an NbOI2-type monolayer of NbOI2, at +4% biaxial strain, in a form with no polar shift, on the polar form's lattice
functional: DFT (LDA)
remark: not checked against measurements
total energy minus that of the polar form: 139.06 meV per 8-atom cell

an NbOI2-type monolayer of ZrOI2, in a form with no polar shift, on its own relaxed lattice
functional: DFT (PBEsol)
remark: not checked against measurements; it has no polar well
total energy minus that of the polar form: 0.0 meV per 8-atom cell